Task: estimate the HSE06 result for a substitutional Al impurity at the B site in B1 N1 in F-43m, No. 216 (electrically neutral).
Answer: on-site force constant of Al (in any direction) 39.3 eV/Å²